Simulation summary

GaN, B incorporated on the Ga sublattice complexed with As incorporated on the N sublattice (B_Ga–As_N), charge 0, Cs symmetry, local vibrational mode: the 4th highest of 5, in a phonon gap / r2SCAN meta-GGA / share of the mode's kinetic energy (on an N 1.65 Å from the defect's B): 0.26 / share of the mode's kinetic energy (on the defect's B): 0.24 / share of the mode's kinetic energy (on an N 1.63 Å from the defect's B, the higher in share of 2 such): 0.16 / share of the mode's kinetic energy (on an N 1.63 Å from the defect's B, the lower in share of 2 such): 0.15 / angle of the motion from the c axis (for the defect's B): 23 degrees
InP, O incorporated on the P sublattice complexed with N incorporated on the P sublattice (O_P–N_P), charge -1, C1 but nearly Cs symmetry, local vibrational mode: the highest of 5, mainly a stretch of In-N / r2SCAN meta-GGA / share of the mode's kinetic energy (on the defect's N): 0.94 / share of the mode's kinetic energy (on an In 2.20 Å from the defect's N): 0.03 / angle of the motion from a ⟨111⟩ direction (for the defect's N): 17 degrees